Simulation summary

rhombohedral Zr$_2$Mn$_3$In in R-3m, No. 166, pressure: 5 GPa by optPBE-vdW -> D(E) averaged from about 0.2 eV below to about 0.2 eV above E$_F$ 1.116 states/eV per atom
TiNi2Sb in Fm-3m, on the lattice of ZrNi2Sb by r²SCAN -> D(E) averaged from about 0.2 eV below to about 0.2 eV above E$_F$ 0.485 states/eV per atom, Fermi velocity averaged over the Fermi surface 4.400 10⁵ m/s, largest local spin magnetic moment μ$_{spin}$ 0.000 Bohr magnetons
rhombohedral CdRhCl$_6$ in R-3, No. 148 by r²SCAN -> D(E) averaged from about 0.2 eV below to about 0.2 eV above E$_F$ 0.765 states/eV per atom
orthorhombic Zr$_2$NbRh$_2$ in Immm, No. 71 by HISS -> D(E) averaged from about 0.2 eV below to about 0.2 eV above E$_F$ 0.626 states/eV per atom, Voigt–Reuss–Hill shear modulus 43.20 GPa, aggregate Young's modulus Y (VRH) 119.9 GPa, isotropic Poisson ratio (VRH) 0.388, polycrystalline longitudinal sound velocity 5.244 km/s, v$_t$ (polycrystal) 2.245 km/s